[MACE-MPA-0 (machine-learned potential)] La2Mn2O3Te2 in I4/mmm: atomic volume = 20 Å3/atom
[r²SCAN+D3(BJ)] ordered Hf0.5Ti0.5Te3 in Pm: average distance from the Te site to its first coordination shell = 2.955 Å
[HSE] Br3CdCl2IIrRb in P1: atomic volume = 35 Å3/atom
[OFR2] AuPd2Zr in I4/mmm, under 20 GPa: atomic volume = 15 Å3/atom
[GGA-PBEsol] ordered In0.5Al0.5Sn in P4/mmm: calculated E_gap = 0.0 eV
[r²SCAN+D3(BJ)] Au2MgSiO4 in C2/m: wavenumber of the lowest-lying optical phonon at the Brillouin zone centre (negative if imaginary) = 77.43 cm^-1
[rVV10] PtSeTe in P21/m: D(E) averaged from about 0.4 eV below to about 0.4 eV above EF = 0.364 states/eV per atom
[r²SCAN] CaCd4Zn2 in I4/mmm: room-temperature resistivity = 17 μΩ cm